With r2SCAN+rVV10, we obtain for RuHg2RbBr8 (space group P-1) an average Bader charge of Rb of 0.88 e, an average Bader charge of Hg of 0.71 e, an average Bader charge of Ru of 0.94 e and an average Bader charge of Br of -0.40 e.
With DFT (r2SCAN), we obtain for Ta2S3 (space group P6322) an average Bader charge of Ta of 1.63 e and an average Bader charge of S of -1.09 e.
With DFT (r2SCAN), we obtain for Ba2GeO4 (space group Pnma) an average Bader charge of Ba of 1.61 e, an average Bader charge of Ge of 2.36 e and an average Bader charge of O of -1.39 e.
Calculations on RhPtGe2 (space group P21/m) with DFT (r2SCAN) yield an average Bader charge of Rh of -0.39 e, an average Bader charge of Pt of -0.69 e and an average Bader charge of Ge of 0.54 e.
With r2SCAN+rVV10, we obtain for C14H6Br4F4I2N6 (space group P-1) an average Bader charge of C of 0.57 e, an average Bader charge of H of 0.36 e, an average Bader charge of N of -1.30 e, an average Bader charge of I of 0.30 e, an average Bader charge of Br of -0.05 e and an average Bader charge of F of -0.69 e.
Calculations on Cs2Rb3TlCl6 (space group C2/m) with r2SCAN+rVV10 yield an average Bader charge of Cs of 0.85 e, an average Bader charge of Rb of 0.85 e, an average Bader charge of Tl of 0.73 e and an average Bader charge of Cl of -0.83 e.
With DFT (r2SCAN), we obtain for AuNi2Sc (space group P4/mmm) an average Bader charge of Sc of 1.60 e, an average Bader charge of Ni of -0.29 e and an average Bader charge of Au of -1.01 e.
Calculations on NiCr3B2 (space group Fmm2) with DFT (r2SCAN) yield an average Bader charge of Cr of 0.67 e, an average Bader charge of Ni of -0.26 e and an average Bader charge of B of -0.87 e.
With DFT (r2SCAN), we obtain for HfTiO4 (space group I-4m2) an average Bader charge of Hf of 2.73 e, an average Bader charge of Ti of 2.38 e and an average Bader charge of O of -1.28 e.
With DFT (r2SCAN), we obtain for Cr3InSe3 (space group P63/m) an average Bader charge of In of 0.66 e, an average Bader charge of Cr of 0.82 e and an average Bader charge of Se of -1.04 e.
Calculations on Li2(OH)I (space group Pnma) with DFT (r2SCAN) yield an average Bader charge of Li of 0.89 e, an average Bader charge of O of -1.48 e, an average Bader charge of H of 0.56 e and an average Bader charge of I of -0.86 e.
Calculations on Rb2OsCl5F (space group I4mm) with r2SCAN+rVV10 yield an average Bader charge of Rb of 0.88 e, an average Bader charge of Os of 1.67 e, an average Bader charge of Cl of -0.56 e and an average Bader charge of F of -0.64 e.
With r2SCAN+U+rVV10, we obtain for Fr2NiO2 (space group I4/mmm) an average Bader charge of Fr of 0.83 e, an average Bader charge of Ni of 0.74 e and an average Bader charge of O of -1.20 e.
With DFT (r2SCAN), we obtain for InTiSc2N (space group P4/mmm) an average Bader charge of Sc of 1.48 e, an average Bader charge of Ti of 1.11 e, an average Bader charge of In of -2.01 e and an average Bader charge of N of -2.06 e.
With r2SCAN+rVV10, we obtain for C24H40FeN2O4 (space group P-1) an average Bader charge of N of -1.22 e, an average Bader charge of H of 0.10 e, an average Bader charge of Fe of 0.84 e, an average Bader charge of C of 0.12 e and an average Bader charge of O of -1.29 e.
With DFT (r2SCAN), we obtain for AuCoSb2 (space group P-3m1) an average Bader charge of Co of -0.10 e, an average Bader charge of Au of -0.51 e and an average Bader charge of Sb of 0.30 e.
With DFT (r2SCAN), we obtain for AuPd15Mn4 (space group P4/mmm) an average Bader charge of Mn of 0.97 e, an average Bader charge of Pd of -0.25 e and an average Bader charge of Au of -0.17 e.
With DFT (r2SCAN), we obtain for GaPt3B (space group R32) an average Bader charge of Pt of -0.44 e, an average Bader charge of Ga of 0.86 e and an average Bader charge of B of 0.47 e.
Calculations on Re3K2Se6 (space group C2/c) with DFT (r2SCAN) yield an average Bader charge of K of 0.82 e, an average Bader charge of Re of 0.75 e and an average Bader charge of Se of -0.65 e.
Calculations on La2Ge2Bi (space group P4/mbm) with r2SCAN+rVV10 yield an average Bader charge of La of 1.40 e, an average Bader charge of Ge of -1.10 e and an average Bader charge of Bi of -0.62 e.
Calculations on defect chalcopyrite Ga2HgTe4 (space group I-4) with r2SCAN+rVV10 yield an average Bader charge of Hg of 0.14 e, an average Bader charge of Ga of 0.68 e and an average Bader charge of Te of -0.38 e.
Calculations on NiY4Te2Se (space group P2/m) with r2SCAN+rVV10 yield an average Bader charge of Y of 1.65 e, an average Bader charge of Ni of -2.21 e, an average Bader charge of Te of -1.42 e and an average Bader charge of Se of -1.56 e.
Calculations on Rh4Tm3Ge13 (space group Pm-3n) with DFT (r2SCAN) yield an average Bader charge of Tm of 1.67 e, an average Bader charge of Rh of -0.87 e and an average Bader charge of Ge of -0.12 e.
With r2SCAN+rVV10, we obtain for Sc3KTe5 (space group C2/m) an average Bader charge of K of 0.83 e, an average Bader charge of Sc of 1.69 e and an average Bader charge of Te of -1.18 e.